Within PBEsol, Au10CrTi (space group Pmma) (superlattice, 2/2 stacking) is found to have a volume of 16.7 A^3/atom.
Pt2TiZrSi4 (space group Amm2) (superlattice, 1/1 stacking) was studied in PBEsol, where its volume equals 15.7 A^3/atom.